Computed values

At the r2SCAN+rVV10 level, the reaction Hf(C2H5)* + F* + Zn(C2H5)2(g) → Hf(C2H5)2* + ZnF(C2H5)(g) at a top Hf atom (originally bonded to 6 F; already out on the surface, 6.3 Å from its lattice site) on fluorinated (-111)-oriented slab of monoclinic HfO2 with 18.3 × 10¹⁴ fluorine atoms per cm² (on a reconstructed surface, cell area 1.31 nm²) (remark: not checked against measurements; the surface has many rebuilt forms, and lower ones may exist; the surface is metastable, as it has a lower form) shows an energy of reaction for ligand uptake of 1.20 eV.
At the ωB97M-V//r2SCAN+rVV10 level, the reaction Al* + F* + HNMe2(g) → Al(NMe2)* + HF(g) at a top Al atom (originally bonded to 6 F) on alpha-AlF3 (01-12), 6-fold coordinated site (1.92 nm² supercell) (remark: not checked against measurements) shows an energy of reaction for ligand uptake of 1.13 eV.